Simulation summary

Q: What does r²SCAN give for BaCoTe3 (space group P21/m)?
A: The volume is 31.6 Å³ per atom.